Simulation summary

Ti2GeN in P63/mmc, no. 194
functional: LAK
remark: doubtful: it includes the strain energy of another functional's geometry
E_f: -1.15 eV/atom